Computed values

* tetragonal GaLiMg(110) slab (P4/nmm): DFT (r2SCAN) (remark: perhaps lowered by a distortion) surface energy 0.77 J/m²